KMgBO3 (space group P213); r²SCAN; mean force-constant self-term for K 46 N/m; mean force-constant self-term for Mg 167 N/m; mean force-constant self-term for B 665 N/m; mean force-constant self-term for O 314 N/m
stibioclaudetite (SbAsO3) (space group P21/c); r2SCAN+rVV10; mean force-constant self-term for Sb 296 N/m; mean force-constant self-term for As 399 N/m; mean force-constant self-term for O 217 N/m
Tm2Mn2O7 (space group Fd-3m); r2SCAN+U; mean force-constant self-term for Tm 228 N/m; mean force-constant self-term for Mn 431 N/m; mean force-constant self-term for O 228 N/m
Hg3OCl4 (space group P213); r²SCAN; mean force-constant self-term for Hg 161 N/m; mean force-constant self-term for O 213 N/m; mean force-constant self-term for Cl 66 N/m